DFT results

CaZnO2 [P-6m2]; DFT-PBE (remark: without LO-TO splitting); ω_max(Γ) 500 cm-1